First-principles data

- silicon dicarbodiimide [Pn$\bar{3}$m], sodium interstitial: the study of a defect (r2SCAN, against HSE06's band edges) defect formation energy at mid-gap under the most favorable growth conditions 0.60 eV, interstitial formation energy at mid-gap (elemental reference) -0.85 eV
- N3S3F3 [R-3], C on N's site: the study of a defect (r2SCAN+rVV10, against HSE06's band edges) defect formation energy at mid-gap under the most favorable growth conditions 2.60 eV
- MgZnSn$_{2}$As$_{4}$ [I$\bar{4}$], rhodium atom occupying a tin lattice site: the study of a defect (r2SCAN+rVV10, against HSE06's band edges) defect formation energy at mid-gap under the most favorable growth conditions 2.70 eV
- dicalcium stannate [Pbam], cobalt atom occupying a tin lattice site: the study of a defect (r2SCAN, against HSE06's band edges) defect formation energy at mid-gap under the most favorable growth conditions 1.16 eV
- Cu$_{2}$CdSnSe$_{2}$S$_{2}$ [C2], fluorine interstitial: the study of a defect (r2SCAN, against HSE06's band edges) defect formation energy at mid-gap under the most favorable growth conditions 1.20 eV, interstitial formation energy at mid-gap (elemental reference) -2.14 eV
- K$_{4}$BaTa$_{6}$Si$_{4}$O$_{26}$ [Amm2], iron atom occupying a silicon lattice site: the study of a defect (r2SCAN, against HSE06's band edges) defect formation energy at mid-gap under the most favorable growth conditions 1.10 eV
- HgCd$_{2}$S$_{3}$ [Cc], lithium atom occupying a mercury lattice site: the study of a defect (r2SCAN+rVV10, against HSE06's band edges) defect formation energy at mid-gap under the most favorable growth conditions 0.37 eV
- Pb$_{3}$TiO$_{5}$ [P2$_{1}$], tin atom occupying a titanium lattice site: the study of a defect (r2SCAN, against HSE06's band edges, with one trapped carrier's self-interaction removed) defect formation energy at mid-gap under the most favorable growth conditions 0.82 eV
- LaBiO$_{3}$ [R3c], copper interstitial: the study of a defect (r2SCAN, against HSE06's band edges) defect formation energy at mid-gap under the most favorable growth conditions 1.87 eV, interstitial formation energy at mid-gap (elemental reference) 1.87 eV
- In3Ga5O12 [Ia-3d], interstitial O: the study of a defect (r2SCAN, against HSE06's band edges) defect formation energy at mid-gap under the most favorable growth conditions 3.05 eV, interstitial formation energy at mid-gap (elemental reference) 1.95 eV
- AsS$_{2}$ [P2$_{1}$], silicon atom occupying an arsenic lattice site: the study of a defect (r2SCAN+rVV10, against HSE06's band edges) defect formation energy at mid-gap under the most favorable growth conditions 1.60 eV
- Cu$_{2}$HgSiTe$_{2}$S$_{2}$ [C2], fluorine interstitial: the study of a defect (r2SCAN, against HSE06's band edges) defect formation energy at mid-gap under the most favorable growth conditions 1.54 eV, interstitial formation energy at mid-gap (elemental reference) -2.62 eV
- Ag$_{2}$CdGeS$_{4}$ [Pna2$_{1}$], indium atom occupying a germanium lattice site: the study of a defect (r2SCAN, against HSE06's band edges) defect formation energy at mid-gap under the most favorable growth conditions 0.57 eV
- MgZn$_{2}$Te$_{3}$ [Cc], aluminum interstitial: the study of a defect (r2SCAN+rVV10, against HSE06's band edges) defect formation energy at mid-gap under the most favorable growth conditions 2.43 eV, interstitial formation energy at mid-gap (elemental reference) 2.43 eV
- Re3Se4Br [P21/c], As on Se's site: the study of a defect (r2SCAN+rVV10, against HSE06's band edges) defect formation energy at mid-gap under the most favorable growth conditions 0.50 eV
- Hg$_{2}$CdTe$_{3}$ [Cc], oxygen interstitial: the study of a defect (r2SCAN+rVV10, against HSE06's band edges) defect formation energy at mid-gap under the most favorable growth conditions 1.58 eV, interstitial formation energy at mid-gap (elemental reference) -0.23 eV
- AgGaTeS [Cc], vanadium atom occupying a gallium lattice site: the study of a defect (r2SCAN+rVV10, against HSE06's band edges) defect formation energy at mid-gap under the most favorable growth conditions 1.16 eV
- tetragonal cadmium diphosphide, calcium interstitial: the study of a defect (r2SCAN, against HSE06's band edges) defect formation energy at mid-gap under the most favorable growth conditions 2.04 eV, interstitial formation energy at mid-gap (elemental reference) -0.60 eV
- B3 zinc(II) oxide, phosphorus atom occupying an oxygen lattice site: the study of a defect (r2SCAN, against HSE06's band edges) defect formation energy at mid-gap under the most favorable growth conditions 2.76 eV
- Cd$_{2}$Sn$_{2}$Sb$_{3}$As [C2], cobalt interstitial: the study of a defect (r2SCAN+rVV10, against HSE06's band edges) defect formation energy at mid-gap under the most favorable growth conditions 2.00 eV, interstitial formation energy at mid-gap (elemental reference) 1.54 eV
- GaAlSe$_{3}$ [Cc], gallium monovacancy: the study of a defect (r2SCAN+rVV10, against HSE06's band edges, with one trapped carrier's self-interaction removed) defect formation energy at mid-gap under the most favorable growth conditions 1.19 eV
- Cu$_{4}$Sn$_{7}$S$_{16}$ [R3m], carbon interstitial: the study of a defect (r2SCAN, against HSE06's band edges) defect formation energy at mid-gap under the most favorable growth conditions 3.22 eV, interstitial formation energy at mid-gap (elemental reference) 3.22 eV
- chalcopyrite AIS [I$\bar{4}$2d], iron atom occupying a silver lattice site: the study of a defect (r2SCAN, against HSE06's band edges) defect formation energy at mid-gap under the most favorable growth conditions 0.20 eV
- PtGe$_{64}$ [R$\bar{3}$m], manganese interstitial: the study of a defect (r2SCAN, against HSE06's band edges) defect formation energy at mid-gap under the most favorable growth conditions 2.09 eV, interstitial formation energy at mid-gap (elemental reference) 1.59 eV